DFT results

At the rSCAN level, ScAlIn2O6 in #146 (remark: doubtful: it includes the strain energy of another functional's geometry) shows a ScInO3–AlInO3 mixing energy (R32 endmembers as reference) of 0.608 meV atom⁻¹.